{"formula": "β-phase Si3N4 (0001) surface functionalized with NH2 at 6.0 groups/nm² and NH at 6.0 groups/nm²", "case": "etch step (*N)2(*NH)Ti(NH2) + HCl(g) → (*N)2(*NH)TiCl + NH3(g) (HCl replacing NH2; Ti in place of the reacting Si atom), 1.50 nm² surface cell", "xc": "r2SCAN+rVV10", "change in perpendicular dipole moment per cell from the starting surface to the end of the step (positive towards the vacuum, any evolved gas removed) [e Å]": -0.37}